Simulation summary

* FeB (Pnma), ↑↑↓↓: DFT (PBEsol) average nearest-neighbor distance 1.955 Å
* SrBr2 (P6_3/mmc): WC computed energy gap 2.72 eV
* CsMnSb (P4/nmm): r2SCAN+rVV10 net magnetic moment μ 0.00 μB per atom
* Sc2GeO4 (Fd-3m): DFT (PBEsol) (remark: doubtful: the cell is unstable against strain in DFT) G_VRH 15.15 GPa, E_VRH 43.88 GPa, elastic constant C11 192.5 GPa, elastic constant C12 115.2 GPa, elastic constant C44 7.12 GPa, Poisson's ratio νH in the Hill approximation 0.448